Simulation summary

When A15 Mo3Al (Pm-3n) is calculated with DFT (r2SCAN), the calculated density is 8.618 g/cm³, the average nearest-neighbor distance ⟨dNN⟩ is 2.548 Å, the a-axis lattice constant is 4.950 Å and the average distance from Al to its 12 nearest neighbors is 2.767 Å. As measured, it has a density of 8.619 g/cm³ (X-ray) and a = 4.96 Å (cP8).
When monoclinic lead(II) chloride (PbCl2) (P2_1/m) is calculated with DSH, the theoretical band-gap energy is 5.29 eV. In the lab, PbCl2 (orthorhombic, Pnma) shows a band gap of 4.88 eV (298 K).
When orthorhombic RuAl7 (Cmmm) is calculated with DFT (LDA), the density of states within about 0.2 eV of the Fermi energy is 0.461 states/eV per atom.
We ran DFT (r2SCAN) on cubic Cs2AgGaCl6 (Fm-3m) and found that its calculated density is 4.028 g/cm³, its average nearest-neighbor distance ⟨dNN⟩ is 2.678 Å, its a-axis lattice constant is 10.27 Å and its mean distance d_avg of the 6 nearest atoms from the Ag site is 2.737 Å.
When tetragonal zinc aluminum selenide (ZnAl2Se4) (I-42m) is calculated with hybrid DFT (HSE06), the theoretical direct gap Eg,dir is 3.116 eV. When ZnAl2Se4 (I-4) is measured, the band gap is 3.5 eV (single crystal, 298 K).
We ran DFT (r2SCAN) on trigonal YPd2As2 (P-3m1) and found that its ρph(300 K) in the ab plane is 28.29 uOhm cm, its e-ph resistivity at room temperature (I ∥ c) is 29.60 uOhm cm, its electron-phonon coupling constant λ is 0.482 and its electron mean free path (EMFP) at room temperature is 5.626 nm.
When tetragonal Li4OCl2 (I4/mmm) is calculated with r2SCAN+D3(BJ)-ATM (remark: without LO-TO splitting), the highest optical phonon frequency at Γ is 623 cm⁻¹.
When Au2InSi3 (P-4m2) is calculated with DFT (r2SCAN), the calculated density is 8.396 g/cm³, the average nearest-neighbor distance ⟨dNN⟩ is 2.641 Å, the a-axis lattice constant is 4.384 Å, the length of lattice vector c is 6.102 Å and the d_avg (Si site to first-shell neighbours) is 2.788 Å.
When SiGe (Fmmm) is calculated with MS2, the theoretical band-gap energy is 0.38 eV. When Si0.5Ge0.5 (alloy, amorphous) is measured, the optical gap is 1.45 eV (film, hydrogenated a-Si,Ge:H, about 50 at.% Ge, glow discharge, Tauc plot).
When trigonal BaTiNb2O8 (P-3m1) (uniaxial strain ∥ [11-20]: -3%) is calculated with PET-OMat-S+D3(BJ) (machine-learned potential), the atomic volume is 17.1 A^3/atom.
When In3BP2Sb2 (Cm) is calculated with PET-OMAD-S (machine-learned potential) (remark: without LO-TO splitting), the highest optical phonon frequency at Γ is 533 cm⁻¹.
When SrCa3Rh (Pm-3m) is calculated with BEEF-vdW, the bulk modulus B is 25 GPa.